Al2LiAgO4 (space group P-6m2) by HSE => theoretical Eg 3.43 eV
HfWS3Se (space group R3m) by rVV10 => near-Fermi-level density of states (DOS, window half-width ≈ 0.2 eV) 0.276 states/eV per atom
LaHgPb (space group P63mc) by r²SCAN => formation energy per atom -0.57 eV atom⁻¹
CsVCl6 (space group C2/m) by r²SCAN (remark: doubtful) => CBM effective mass 2.53 m_e
Ba2RuPdZn (space group Imm2) by SOGGA11 => atomic volume 26.1 A^3/atom
KLuTe2 (space group R-3m) by GGA-PBEsol => lowest optical phonon frequency at Γ (imaginary shown as negative) 87.08 cm⁻¹, average high-frequency dielectric constant 7.037, direction-averaged n(0) 2.653, birefringence Δn (ne − no) -0.502
Hf2B3C (space group Imm2), -3% axial strain in the [010] direction by r²SCAN => lattice parameter a 3.072 angstrom, unit-cell edge length b 6.949 angstrom, lattice parameter c 5.298 angstrom, density 11.79 g/cm3, mean nearest-neighbour (NN) spacing 1.983 angstrom, shortest B–neighbor distance in the first coordination shell 1.704 angstrom
IrCo2PtSi4 (space group Pmmm) by PBEsol+SOC => near-Fermi-level density of states (DOS, window half-width ≈ 0.2 eV) 0.550 states/eV per atom, largest local magnetic moment (spin contribution) 0.492 Bohr magnetons, largest magnitude of the atomic orbital moment μL 0.009 Bohr magnetons